Calculated properties

ScIrTe (111) surface in #216 / r²SCAN / surface energy γ: 1.3 J m⁻²
NaFePd6 in Fm-3m, (331) surface / r²SCAN / surface energy γ: 1.4 J m⁻²
Ta2Nb6Ge in R-3, (10-11) surface / r²SCAN / surface energy γ: 2.1 J m⁻²
KBe$_{4}$P$_{3}$ (103) surface in #123 / r²SCAN / surface energy γ: 0.5 J m⁻²
Na2CdSiO4 in I-42m, (001) surface / r²SCAN / surface energy γ: 1.0 J m⁻²
LuScAl$_{2}$O$_{6}$ (210) surface in #26 / r²SCAN / surface energy γ: 1.9 J m⁻²
K$_{3}$BiTe$_{3}$ (210) surface in #198 / r²SCAN+rVV10 / surface energy γ: 0.3 J m⁻²
Tl$_{6}$Se$_{2}$S (10-10) surface in #157 / r²SCAN+rVV10 / surface energy γ: 0.4 J m⁻²
Li$_{6}$MgI$_{8}$ (210) surface in #225 / r²SCAN / surface energy γ: 0.2 J m⁻²
FeCo$_{3}$ (10-11) surface in #187 / r²SCAN / surface energy γ: 2.4 J m⁻²
Cr$_{3}$Mn$_{2}$ (215) surface in #139 / r²SCAN+rVV10 / surface energy γ: 2.6 J m⁻²
DyPtAu (11-21) surface in #189 / r²SCAN / surface energy γ: 1.1 J m⁻²
ZrNbFe2Co2Ga2 in P-4m2, (001) surface / r²SCAN+rVV10 / surface energy γ: 2.3 J m⁻²
CoNi$_{4}$Cu (010) surface in #47 / r²SCAN / surface energy γ: 2.2 J m⁻²
CdIn$_{2}$PbAs$_{4}$ (100) surface in #121 / r²SCAN+rVV10 / surface energy γ: 0.8 J m⁻²
Cu2CdSiTe2Se2 in Fmm2, (001) surface / r²SCAN / surface energy γ: 0.3 J m⁻²